First-principles data

gaseous Al2Me6, name: trimethylaluminium dimer
functional: ωB97M-V//ωB97X-D3(BJ)
remark: not checked against measurements
adiabatic electron affinity (the anion is rearranged): 0.13 eV

gaseous Hf(NH2)(NMe2), name: amido(dimethylamido)hafnium
functional: ωB97M-V//ωB97X-D3(BJ)
remark: not checked against measurements; more diffuse functions might bind the anion more
adiabatic electron affinity: 0.01 eV
anion vertical detachment energy: 0.10 eV